Computed values

| crystal | symmetry | system | theory | remark | result |
|---|---|---|---|---|---|
| In2Te | C2/m, no. 12 | - | LDA | doubtful | frequency of the lowest Γ-point optical mode (negative values denote imaginary frequencies) 23.38 cm-1 |
| Ge2Bi2S5 | P-3m1, no. 164 | - | r2SCAN+rVV10 | - | cell volume per atom 23.2 Å³ per atom |
| CaRuNiGa2 | I-4m2 | - | HSEsol | - | average DOS within approximately ±0.2 eV of the Fermi level 0.176 states/eV per atom |
| LiSbS2 | Pnma, no. 62 | - | SevenNet-0+D3(BJ) (machine-learned potential) | - | enthalpy of formation -0.79 eV/atom |
| Sr2AgGa3 | Pmm2 | - | PBEsol | - | average DOS within approximately ±0.2 eV of the Fermi level 0.563 states/eV per atom; intraband plasma frequency ω_p (isotropic average) 4.516 eV; product of resistivity and electron mean free path, averaged over directions 15.13 10⁻¹⁶ Ω m² |
| LaGa2Ge2 | I4/mmm, no. 139 | - | HSE06 | - | enthalpy of formation -0.43 eV/atom |
| Hf2WN | Immm, no. 71 | - | r2SCAN+SOC | - | cell volume per atom 16.0 Å³ per atom |
| CdMgZnTe3 | Cc, no. 9 | - | TASK | - | CBM effective mass 0.19 m_e |
| Ba4N2HBr | R-3m, no. 166 | - | PBEsol | - | elastic-constant Debye temperature T_D 215.9 K |
| ordered PtS0.75Se0.5Te0.75 | P3m1, no. 156 | - | r2SCAN+rVV10 | - | density 8.904 g/cc; mean distance to the closest neighbouring atom 2.568 angstrom; lattice constant a 3.665 angstrom; unit-cell parameter c 22.72 angstrom; mean distance between the platinum site and the 6 closest atoms 2.573 angstrom |
| ordered Cd0.2Mg0.6Zn0.2S0.4Te0.6 | Cm, no. 8 | - | PET-OMAD-S+D3(BJ) (machine-learned potential) | - | cell volume per atom 26.8 Å³ per atom |
| BeZnTe2 | R3m, no. 160 | (0001) biaxial strain, ε = +3% | PET-OMAD-S (machine-learned potential) | - | cell volume per atom 26.2 Å³ per atom |